β-FeB in Pnma by r2SCAN → mean on site force constant (Fe) 221 N/m, mean on site force constant (B) 228 N/m
Pb(SCN)2 in C2/c by r²SCAN+rVV10 → mean on site force constant (Pb) 56 N/m, mean on site force constant (C) 735 N/m, mean on site force constant (N) 563 N/m, mean on site force constant (S) 225 N/m